Computed values

| Compound | System | Theory | Remark | Result |
|---|---|---|---|---|
| selenium-doped germanium (Fd-3m) with a substitutional dopant concentration of 3.4×10²⁰ cm⁻³ (0.781 at.%) | periodic array of neutral dopants, at the undoped r2SCAN lattice, no spin-orbit coupling, conduction band edge taken at L | LAK on r2SCAN geometries | not checked against measurements; its carriers are neither clearly free nor bound | undoped-host Γ-valley offset E$_Γ$ − E$_c$ 0.032 eV; doping-induced shift of the Γ valley relative to the conduction band edge -0.018 eV; undoped-host conduction valley offset from the CBM at 0.81 along Γ→X 0.300 eV; (E$_Δ$ − E$_c$)_doped − (E$_Δ$ − E$_c$)_undoped for the conduction valley at k = 0.81 ΓX 0.065 eV |
| beryllium-doped germanium (Fd-3m) with a substitutional dopant concentration of 3.4×10²⁰ cm⁻³ (0.781 at.%) | periodic array of neutral dopants, at the undoped r2SCAN lattice, no spin-orbit coupling, conduction band edge taken at L | r²SCAN | not checked against measurements | undoped-host Γ-valley offset E$_Γ$ − E$_c$ -0.062 eV; doping-induced shift of the Γ valley relative to the conduction band edge 0.017 eV; undoped-host conduction valley offset from the CBM at 0.81 along Γ→X 0.346 eV; (E$_Δ$ − E$_c$)_doped − (E$_Δ$ − E$_c$)_undoped for the conduction valley at k = 0.81 ΓX -0.005 eV |
| GaAlAs2 (P-4m2) with Be on 3.12% of the Ga sites (3.4×10²⁰ cm⁻³) | ordered alloy, periodic array of neutral dopants, at the undoped r2SCAN lattice, no spin-orbit coupling | LAK on r2SCAN geometries | not checked against measurements | undoped-host Γ-valley offset E$_Γ$ − E$_c$ 0.144 eV; doping-induced shift of the Γ valley relative to the conduction band edge -0.005 eV; separation above the conduction band edge of the valley at 0.94 of the way from Γ to M, undoped host 0.248 eV; Δ energy of the conduction valley 0.94 of the way from Γ to M above the CBM, doped vs. undoped -0.005 eV |
| Ge (Fd-3m) doped with 0.781 at.% substitutional V (3.4×10²⁰ cm⁻³) | periodic array of neutral dopants, at the undoped r2SCAN lattice, no spin-orbit coupling, conduction band edge taken at L | TASK on r2SCAN geometries | not checked against measurements | undoped-host Γ-valley offset E$_Γ$ − E$_c$ -0.077 eV; doping-induced shift of the Γ valley relative to the conduction band edge 0.007 eV; undoped-host conduction valley offset from the CBM at 0.81 along Γ→X 0.439 eV; (E$_Δ$ − E$_c$)_doped − (E$_Δ$ − E$_c$)_undoped for the conduction valley at k = 0.81 ΓX -0.001 eV |